formula, symmetry, case, functional, ionization potential [eV], lab value
alpha-SrCr2O4, -, "(201) surface plane, top layer Sr (out of SrO8), then 8 O (out of SrO8) and Sr2Cr8, from the bulk band edges", r2SCAN+U, 4.73, -
Y2MoO6, "P42/mnm, tetragonal", "(001) surface plane, top layer Y, then 2 O, from the bulk band edges", r2SCAN, 4.18, -
NaInS2, "R-3m, rhombohedral", "(10-14) surface plane, top layer S, then NaIn, from the bulk band edges", HSE06, 6.03, -
AgHg2AlTe4, "I-42m, tetragonal", "(110) surface plane, top layer a half layer of Hg, then Te, from the bulk band edges", HSE06, 5.48, -
Ba3Si6O12N2, P-3, "(10-10) surface, ending in Si over O, from the bulk band edges", HSE06, 6.90, -
La15GdO24, "C2, monoclinic", "(001) surface plane, top layer LaO3, then 2 La, from the bulk band edges", HSE06, 5.09, -
Gd5Y3O12, I212121, "(011) surface, ending in O over GdO, from the bulk band edges", HSE06, 5.79, -
CaLa2Se4, "I-42d, tetragonal", "(100) surface plane, top layer a half layer of Ca, then 2 Se, from the bulk band edges", HSE06, 4.94, -
CaY2O4, "Pnma, orthorhombic", "(101) surface plane, top layer O (out of YO), then O, Y (out of YO) and Ca, from the bulk band edges", r2SCAN, 5.93, -
6H-zinc selenide, "P63mc, hexagonal", "(21-30) surface plane, top layer a half layer of ZnSe, then ZnSe, from the bulk band edges", HSE06, 6.30, ZnSe (F-43m): ionisation energy 6.7 eV (approximate value)
CuPO3F (copper monofluorophosphate), "P-1, triclinic", "(011) surface plane, top layer F, then O, from the bulk band edges", r2SCAN, 7.55, -
NaGaH3BP2O10, C2/c, "(10-1) surface, ending in half a plane of O over P, HO, O, half a plane of O and O, from the bulk band edges", HSE06, 11.27, -
BeGeP2, I-42d, "(001) surface, ending in half a plane of P over BeGe, from the bulk band edges", r2SCAN, 5.71, -
Ag3MgF6, "P21/c, monoclinic", "(001) surface plane, top layer F, then Ag, from the bulk band edges", r2SCAN, 7.22, -
beta-molybdenum trioxide, "P21/c, monoclinic", "(010) surface plane, top layer O, then a half layer of O and Mo, from the bulk band edges", r2SCAN, 8.49, MoO3 (Pnma): ionisation energy 9.5 eV
ordered Ga0.5Al1.5O3, "R-3, rhombohedral", "(10-14) surface plane, top layer 4 O, then GaAl3, from the bulk band edges", HSE06, 7.98, -
Cu2NiSiO5, "C2/m, monoclinic", "(11-1) surface plane, top layer Cu, then O, from the bulk band edges", HSE06, 7.48, -
ilmenite-type NiMnO3, -, "(0001) surface plane, top layer Ni, then 3 O, from the bulk band edges", HSE06, 6.29, -
ZnSnF6 (zinc hexafluorostannate), "R-3, rhombohedral", "(10-14) surface plane, top layer a half layer of F, then a half layer of F and ZnSnF2, from the bulk band edges", HSE06, 12.05, -
K2SnCl4·H2O, Pnma, "(011) surface, ending in K over ClH, from the bulk band edges", HSE06, 6.14, -
ordered Cd0.5Zn0.5SiAs2, "I-4, tetragonal", "(001) surface plane, top layer a half layer of As, then ZnSi, from the bulk band edges", r2SCAN, 5.49, -
BaZnO2 (barium zincate), "Cmcm, orthorhombic", "(130) surface plane, top layer Zn, then Ba, from the bulk band edges", HSE06, 4.39, -
ordered CuGa0.5Al0.5Se2, "I-4, tetragonal", "(110) surface plane, top layer CuAlSe2, then CuGaSe2, from the bulk band edges", HSE06, 5.86, -
ZnFeIrO6, "P-31c, trigonal", "(0001) surface plane, top layer 3 O, then FeIr, from the bulk band edges", HSE06, 7.67, -